Simulation summary

When Ca2Pt5Ga4 (Fmmm) is calculated with DFT (r2SCAN), the elastic stiffness constant C44 is 37.5 GPa, the elastic stiffness constant C55 is 61.5 GPa and the elastic stiffness constant C66 is 49.5 GPa.
When monoclinic Pb₂TeO₅ (C2/c, no. 15) is calculated with DFT (r2SCAN), the elastic stiffness constant C44 is 27.8 GPa, the elastic stiffness constant C55 is 52.6 GPa, the elastic stiffness constant C66 is 29.3 GPa, the elastic stiffness constant C15 is -8.7 GPa, the elastic stiffness constant C25 is 14.5 GPa and the elastic stiffness constant C35 is -9.8 GPa.
We ran DFT (r2SCAN) on orthorhombic ScY₂SbO₇ (Imma, no. 74) and found that its elastic stiffness constant C44 is 104 GPa, its elastic stiffness constant C55 is 94.3 GPa and its elastic stiffness constant C66 is 112 GPa.
When tetragonal Rh₄RuSc₅ (P4/mmm, no. 123) is calculated with DFT (r2SCAN), the elastic stiffness constant C11 is 264 GPa, the elastic stiffness constant C12 is 96.5 GPa, the elastic stiffness constant C13 is 93.4 GPa, the elastic stiffness constant C33 is 266 GPa, the elastic stiffness constant C44 is 57.2 GPa and the elastic stiffness constant C66 is 56.6 GPa.
When BaPt2Ga2 (P21/c) is calculated with DFT (r2SCAN), the elastic stiffness constant C46 is 0.7 GPa.
When VSi2 (Fddd) is calculated with DFT (r2SCAN), the elastic stiffness constant C44 is 121 GPa, the elastic stiffness constant C55 is 151 GPa and the elastic stiffness constant C66 is 160 GPa.
When trigonal SnHgS (P3m1, no. 156) is calculated with r2SCAN+rVV10, the elastic stiffness constant C11 is 43.8 GPa, the elastic stiffness constant C12 is 15.3 GPa, the elastic stiffness constant C13 is 15.7 GPa, the elastic stiffness constant C33 is 19.5 GPa, the elastic stiffness constant C44 is 2.5 GPa and the elastic stiffness constant C14 is -3.4 GPa.
When tetragonal SnBa₄S₅ (I4, no. 79) is calculated with r2SCAN+rVV10, the elastic stiffness constant C11 is 90.0 GPa, the elastic stiffness constant C12 is 23.0 GPa, the elastic stiffness constant C13 is 16.7 GPa, the elastic stiffness constant C33 is 99.5 GPa, the elastic stiffness constant C44 is 11.2 GPa and the elastic stiffness constant C66 is 21.8 GPa.
When orthorhombic Sc₂SbSe (Pmmn, no. 59) is calculated with DFT (r2SCAN), the elastic stiffness constant C44 is 64.8 GPa, the elastic stiffness constant C55 is 41.2 GPa and the elastic stiffness constant C66 is 62.0 GPa.
When rhombohedral Rh₃La₂As (R3̄m, no. 166) is calculated with DFT (r2SCAN), the elastic stiffness constant C11 is 203 GPa, the elastic stiffness constant C12 is 71.4 GPa, the elastic stiffness constant C13 is 105 GPa, the elastic stiffness constant C33 is 236 GPa, the elastic stiffness constant C44 is 1.6 GPa and the elastic stiffness constant C14 is -2.1 GPa.
We ran r2SCAN+rVV10 on triclinic InSe₃ (P1, no. 1) and found that its elastic stiffness constant C45 is 1.4 GPa, its elastic stiffness constant C46 is -0.9 GPa and its elastic stiffness constant C56 is 0.5 GPa.
We ran r2SCAN+rVV10 on monoclinic SiS₂O₈ (C2/m, no. 12) and found that its elastic stiffness constant C46 is -0.1 GPa.
When monoclinic Ta₂Zr₂C₃ (C2/m, no. 12) is calculated with DFT (r2SCAN), the elastic stiffness constant C44 is 159 GPa, the elastic stiffness constant C55 is 139 GPa, the elastic stiffness constant C66 is 176 GPa, the elastic stiffness constant C15 is 46.9 GPa, the elastic stiffness constant C25 is -15.0 GPa and the elastic stiffness constant C35 is 34.2 GPa.
When BaVO3Cl (Pnma) is calculated with DFT (r2SCAN), the elastic stiffness constant C44 is 23.9 GPa, the elastic stiffness constant C55 is 23.7 GPa and the elastic stiffness constant C66 is 17.5 GPa.
We ran r2SCAN+rVV10 on C24H40O2 (P-1) and found that its elastic stiffness constant C44 is 8.9 GPa, its elastic stiffness constant C55 is 5.2 GPa, its elastic stiffness constant C66 is 6.2 GPa, its elastic stiffness constant C14 is 0.1 GPa, its elastic stiffness constant C15 is -0.1 GPa and its elastic stiffness constant C16 is 0.1 GPa.
We ran r2SCAN+rVV10 on monoclinic C₅H₄BrCl₂CuN (C2/c, no. 15) and found that its elastic stiffness constant C46 is 1.0 GPa.